Simulation summary

Crystal & Symmetry & System & Functional & Remark & Result \\
\hline
OSG (SiCOH) with one methyl group per Si atom (modeled as Si$_{22}$C$_{22}$O$_{33}$H$_{66}$) & - & reaction Si-CH3 + H2S → Si-SH + CH4 of one molecule with one Si-CH3 bond, at one 1.85 Å bond picked for a low transition state, with the attacked Si bonded to 2 O and 2 C, and the leaving C to 3 H and 1 Si at angles of 111°, 111° and 113° to the bond, before the molecule comes & r2SCAN+rVV10 & the glass is a bond-switching model & q$_{Bader}$(attacked Si) 3.04 e; leaving C Bader charge -0.73 e \\
pristine cobalt (0001) substrate & - & N atom (in CH3N; bonded to C, and to 3 Co of the surface) of the adsorbed product of the step NMe2* → NMe* + CH3* (earlier: NMe2 is adsorbed alone), coverage 1.19 per nm² & r2SCAN ΔSCF on r2SCAN+rVV10 geometries & its lab check passed, but had no case like this; the product may have lower forms & N 1s binding energy (referenced to the Fermi level, calibrated to one measured line) 396.90 eV \\
amorphous In-Ga-Zn oxide (In:Ga:Zn = 3:1:1) & - & Ga atom (bonded to 5 O at 1.85 to 2.01 Å), defect-free, quenched sample 8 & r2SCAN with semicore states & such values missed their lab check; a learned potential made the glass; the sign means little, as η is near 1 & ⁷¹Ga quadrupolar coupling constant C_Q 24.1 MHz \\
otherwise H-terminated Si(001)-2×1 & - & band of the Si-Si stretch of SiH3 bonded to Si (mixed with the motion of the slab's own bonds; one mode per cell) at the reacting site after the step SiH3CH3(g) → SiH3* + CH3* (at the two atoms of one dimer (bare Si and bare Si)), 2.4 nm² cell & r2SCAN+rVV10 & not checked against measurements; the product may have lower forms & IR intensity per cell with the field normal to the surface 0.2 km/mol \\
amorphous phase of In-Ga-Zn-O with 1:1:2 cation stoichiometry & - & O atom (bonded to 2 Ga and 1 Zn; 3.49 Å from the defect) at interstitial H (charge +1; as a hydroxyl; nearest metals Ga at 2.5 Å, Zn at 2.6 Å, Ga at 2.7 Å, In at 2.7 Å and In at 2.8 Å) & r²SCAN & such values missed their lab check; a learned potential made the glass; includes a lasting rearrangement of the glass & ¹⁷O NMR quadrupolar coupling parameter C_Q 5.46 MHz; EFG asymmetry parameter η 0.82 \\
H-covered Ru(10$\bar{1}$0) at a coverage of 4.4 H atoms/nm², starting from the clean surface & - & 0.92 nm² cell & RPBE//r2SCAN+rVV10 & its electronic state is in doubt; r2SCAN+rVV10 missed its lab check on level shifts; r2SCAN+rVV10's magnetism here may be an artefact & φ 4.98 eV; work function shift with respect to the unmodified surface 0.41 eV \\
reaction MoO2(acac)2* → MoO2(CH3C(O)CC(CH3)O)(acac)* + H* on Mo(110) precovered with 4.6 H per nm² & - & 1.75 nm² cell, acac: acetylacetonate & r2SCAN+rVV10//rev-vdW-DF2 & the same calculation in rev-vdW-DF2 missed its lab check on clean surfaces' barriers; an adsorbed state may be short-lived & activation energy (E$_{a}$) relative to the adsorbed reactant state 0.76 eV \\
individual P atom on an uncovered InAs(110) substrate & - & - & r2SCAN+rVV10 & probably depends on the cell's size & shortest distance to an As atom at the transition state of the lowest-barrier hop 2.45 Å; transition-state height above the clean surface's topmost atom, for the lowest-barrier hop -0.07 Å; atoms-in-molecules (AIM) charge at the saddle point of the minimum-barrier hop -0.43 e; abs(μ$_{spin}$) on the adatom (Hirshfeld, easiest-hop saddle) 0.29 Bohr magnetons \\
S on Si's site with added H near the interface of SiO2 on Si0.75Ge0.25(001) strained to Si & - & 3.9 Å into the Si0.75Ge0.25 from interface 1 & HSE06 & one site in one model & net spin magnetic moment in charge state +1 0.00 Bohr magnetons \\
PtAl2 & Fm-3m & dissolved Ge, rich limits set by the pure elements or spontaneous vacancies, ignoring other compounds & r²SCAN & this method missed its lab check & Q (V_Al mechanism, equilibrium, Pt-rich, from the most stable site) 2.13 eV; equilibrium activation energy Q for diffusion via Al vacancies in the Al-rich limit, measured from its lowest-energy site 5.23 eV \\
Ag atom inserted into amorphous Ta$_{39}$Al$_{14}$N$_{47}$ & - & relaxed from the largest voids, mean over sites & r²SCAN & a learned potential made the glass & net Bader charge on Ag in the relaxed resting position -0.22 e; volume assigned to silver at rest by Bader partitioning of the charge density 17.9 Å3; local magnetic moment of Ag in the relaxed position 0 Bohr magnetons; d$_{min}$(Ag–X) at rest, X = any neighbouring atom 2.28 Å \\
cyclo[C(CH3)(O)CHCCCH]_ad → CH3C(O)CHCCCH_ad on the (100) surface of Rh & - & - & r2SCAN+rVV10//rev-vdW-DF2 & the same calculation in rev-vdW-DF2 missed its lab check & activation energy (E$_{a}$) relative to the adsorbed reactant state 1.19 eV \\
decomposition step of surface-bound cyclic C(CH$_{3}$)CCCHCH(O) to cyclic C(CH$_{2}$)CCCHCH(O) plus adsorbed H on Ir(100) & - & - & RPBE//rev-vdW-DF2 & - & activation energy (E$_{a}$) relative to the adsorbed reactant state 0.88 eV \\
Pd5 adsorbed on single-layer 1T-SnS$_{2}$ & - & lowest form found, unreacted with the surface & r2SCAN+rVV10 & this method missed its lab check; rests on an intact structure that is metastable against reacting with the surface; the flat form isn't level & per-atom dissociation energy of the supported cluster into isolated adatoms -0.24 eV; detachment energy of one atom to an isolated adatom -0.12 eV; E$_{b}$ = (E$_{slab}$ + n E$_{atom}$ − E$_{cluster}$/slab)/n 3.35 eV; fragmentation energy into adsorbed clusters of 3 and 2 atoms 0.33 eV \\
gaseous InBr3(PMe3) & - & name: tribromo(trimethylphosphine)indium & binary-encounter-Bethe (BEB) theory on Hartree-Fock orbitals with an ωB97M-V threshold & this method missed its lab check & maximum total electron ionization cross section σ$_{max}$ 26.7 Å² \\
pristine copper (111) substrate & - & C atom (bonded to O and Ru, and to Cu of the surface; one of 2 alike) of intact adsorbed tricarbonyl(1,3-cyclohexadiene)ruthenium, coverage 1.14 per nm² & r2SCAN ΔSCF on r2SCAN+rVV10 geometries & not checked against measurements; partly dissociated, with a bond stretched by over 18%; at best metastable, as a reacted form is lower & initial-state part of the C 1s shift (relative to C bonded to O and Ru in gaseous Ru(chd)(CO)3, after adding the adsorbate-free surface's work function) 0.55 eV; final-state (screening) part of the C 1s shift (relative to C bonded to O and Ru in gaseous Ru(chd)(CO)3, after adding the adsorbate-free surface's work function) -2.83 eV \\
anatase titanium dioxide & I4$_{1}$/amd, tetragonal & point defect $\mathrm{Mg_{Ti}}$, net spin 1 μB at charge +1 and 0 μB at charge 0 & DD-r2SCAN & the same atoms are lower as another defect; from an extrapolated curve; such barriers missed their lab check, and real ones can be far lower & Marcus barrier for electron capture in charge state +1 0.40 eV \\
amorphous phase of In-Ga-Zn-O with 2:1:3 cation stoichiometry & - & O atom (bonded to 1 In, 1 Ga and 2 Zn; 2.84 Å from the defect) at an O vacancy holding one H (charge +1; as H on metal; the missing O was bonded to 2 In, 1 Ga and 1 Zn; nearest metals Ga at 1.7 Å, In at 2.2 Å, In at 2.5 Å, Zn at 2.5 Å and Ga at 3.2 Å) & r²SCAN & not checked against measurements; a learned potential made the glass; without the cell's charged background, about 0.2 eV higher per unit of positive charge; with the core hole its sign may differ & ΔE$_{B}$(O 1s, initial state) with respect to the pristine-film O average 0.36 eV; O 1s binding energy shift in the initial-state approximation, relative to the same atom without the defect 0.25 eV \\
amorphous In-Ga-Zn oxide (In:Ga:Zn = 1:2:1) & - & O atom (bonded to 1 In, 1 Ga and 2 Zn at 1.86 to 2.15 Å), defect-free, quenched sample 5 & r2SCAN with semicore states & such values missed their lab check; a learned potential made the glass & ¹⁷O NMR quadrupolar coupling parameter C_Q -2.89 MHz \\
WSe$_{2}$ (monolayer) & - & one impact of a neutral 25 eV Ar atom, incident along the normal, on a line that passes 0.51 Å from Se at the top and 1.48 Å from W 1.7 Å below the top, slab at 0 K, depths below the host's highest atom, negative above it & r2SCAN molecular dynamics & one trajectory, not a mean & total kinetic energy of the slab atoms after 140.8 fs 4.06 eV; total kinetic energy of the slab atoms after 354.9 fs 4.84 eV \\
gas-phase conversion of Si(CH$_{3}$)$_{4}$ to SiI(CH$_{3}$)$_{3}$ via protonolysis by HI with release of CH$_{4}$ & - & - & PBE0-D3(BJ)//ωB97X-D3(BJ) & the same calculation in ωB97M-V missed its lab check on activation energies & enthalpic barrier at 298 K from infinitely separated reactants along the singlet reaction path 120.7 kJ mol⁻¹ \\
o-hafnium oxide & Pca2$_{1}$, orthorhombic & ($\mathrm{Mg_{Hf}}$ + $\mathrm{Ta_{Hf}}$) complex, charge -2, spin 1/2, about C1 symmetry, nucleus: O with 2 Hf at 2.04 to 2.11 Å and 1 Ta at 2.13 Å, 2.13 Å from the atom with the most spin & HSE06 & the electron may be partly the host's own & isotropic hyperfine interaction with the oxygen-17 nucleus -2.07 MHz; A$_{dip}$(¹⁷O) (A∥ = A$_{iso}$ + 2A_dip) -3.60 MHz; ¹⁷O quadrupole coupling constant 2.37 MHz; EFG asymmetry parameter η 0.42; local spin population from Voronoi analysis 0.041 electrons; N$_{p}$↑ − N$_{p}$↓ in the atom's PAW sphere 0.008 electrons \\
ordered Hf$_{0.5}$Zr$_{0.5}$O$_{2}$ & Pc, monoclinic & point defect $\mathrm{Y_{Zr}}$, net spin 2 μB at charge +1 and 1 μB at charge 0 & HSE06 & the same atoms are lower as another defect; from an extrapolated curve; such values missed their lab check & E$_{rel}$ (q = +1, from the q = 0 geometry) 0.96 eV; HR factor, q = +1, starting at the q = 0 geometry 27 \\
aqueous reaction H3PO4 + H4O7Si4 (SMILES O[Si]12O[SiH]3O[SiH](O[SiH](O3)O1)O2) → H7O11PSi4 (SMILES O=P(O)(O)O[Si]1(O)O[SiH]2O[SiH](O)O[SiH](O2)O1) & - & undissociated molecules at 1 mol/L in pure water, no explicit solvent & ωB97M-V/SMD//B3LYP-D4 & checked against only a few measurements & Gibbs free energy change for the reaction at 25 °C -49.3 kJ mol⁻¹; electronic reaction energy -99.5 kJ mol⁻¹ \\
OH-terminated α-cristobalite SiO$_{2}$(101), 4.9 single SiOH/nm² & - & reaction O-Fe(C5H5)* + H2O → O-Fe(OH)* + CpH (co-reactant's ligand exchange; following O-H* + FeCp2 → O-Fe(C5H5)* + CpH; the grafted Fe is bonded to one O and one OH of the surface), 1.63 nm² cell & transition-state theory on RPBE//r2SCAN+rVV10 & r2SCAN+rVV10 missed its lab check on barriers; this method's largest rise lies between other states & log10 of the rate constant in s⁻¹ from an intermediate at 100 °C 4.1; log10 of the rate constant in s⁻¹ from an intermediate at 200 °C 5.9; log10 of the rate constant in s⁻¹ from an intermediate at 300 °C 7.0; log10 of the rate constant in s⁻¹ from an intermediate at 400 °C 7.8 \\
W(CH$_{3}$)$_{6}$(g) + 3 H$_{2}$(g) → W(s) + 6 CH$_{4}$(g) & - & - & RPBE//rev-vdW-DF2 & this method missed its lab check, putting depositions too far uphill & electronic reaction energy ΔE$_{r}$ -7.81 eV; ΔG$_{rxn}$ (200 °C, each gas at 1 bar) -8.65 eV; ΔG$_{rxn}$ (300 °C, each gas at 1 bar) -8.91 eV; ΔG$_{rxn}$ (400 °C, each gas at 1 bar) -9.15 eV \\
sinoite (disilicon dinitride oxide) & - & ($\mathrm{B_{Si}}$ + $\mathrm{B_{Si}}$) complex, in its lowest form at each charge & r²SCAN & the supercell may bias an open shell's anisotropy; not checked against measurements & lowest principal value of the force dipole tensor at defect charge q = -1, Fermi level at the top of the valence band (positive when it dilates the crystal) -16.0 eV; middle eigenvalue of the elastic dipole tensor, charge state -1, E$_{F}$ at the valence band maximum (positive for lattice expansion) -12.9 eV; largest eigenvalue of the defect force-dipole tensor at charge -1, with the Fermi level at the valence band edge (positive when the defect expands the lattice) -11.9 eV \\
homogeneous gas reaction in which HfI$_{4}$ and GeH$_{4}$ swap ligands to yield HfHI$_{3}$ and GeH$_{3}$I & - & - & PBE0-D3(BJ)//ωB97X-D3(BJ) & not checked against measurements; the saddle lies below the separated products & enthalpic barrier at 298 K from infinitely separated reactants along the singlet reaction path 108.0 kJ mol⁻¹ \\
4H-SiC & P63mc & As on Si's site next to Mg on Si's site, 4H polytype, charge +1, spin 1, on the hexagonal site of Si and the quasi-cubic site of Si, about Cs symmetry, nucleus: C with 3 Si at 1.85 to 1.86 Å and 1 Mg at 2.13 Å, with the most spin & r2SCAN on HSE06 geometries & - & local spin population from Voronoi analysis 0.464 electrons \\
the aqueous cleavage of the Si-N bond of SiF2-NH in the ring SiF2NH(SiH2NH)3 (a cluster model of silicon nitride) by HF with H3O⁺ & - & 3 further explicit waters, etchant at 1 mol/L, its parts already together, associative path & r2SCAN-D4/SMD//B3LYP-D4 & this method missed its lab check; the change with temperature is unreliable; another path, with a much lower barrier, may be taken instead; ωB97M-V's Si-N barriers are far below those from measured etch rates & log10 of the per-bond transition state theory rate in s⁻¹ at 80 °C with 1 M preformed etchant complex 6.4 \\
silicon carbodiimide nitride & Aea2, orthorhombic & point defect $\mathrm{Bi_{Si}}$ & HSE06 & spin-orbit coupling matters here, and is left out; a charge may not be stable; the carriers may be the host's own; the host's gap may be too narrow; this method missed its lab check & charge-state transition level (-2/-3) referenced to the VBM 5.71 eV; charge-state transition level (-2/-3) under the CBM 0.07 eV \\
GaAs & F-43m & interstitial Na at the antiphase boundary on (110), after sliding sideways from the ideal structure, charge +1, relative to its lowest site in the bulk & r2SCAN (VASP) & not checked against measurements & site energy at 1.0 Å from the fault center with 5 Ga and 5 As neighbors -0.029 eV; site energy at 1.0 Å from the fault center with 1 Ga and 3 As neighbors 0.100 eV; site energy at 3.0 Å from the fault center with 4 Ga and 6 As neighbors -0.091 eV; E$_{site}$ at d = 3.0 Å from the fault center (next to 4 As) 0.265 eV; E$_{site}$ at d = 5.0 Å from the fault center (next to 4 As) 0.162 eV; site energy at 5.0 Å from the fault center with 4 Ga and 6 As neighbors 0.014 eV \\